PBE run on Ta₃Al₅ (space group No. 123), Al-site Si (next to 8 Al and 4 Ta), 5% Si-doped finished: electronic density of states near the Fermi level (within about 0.4 eV) = 0.449 states/eV per atom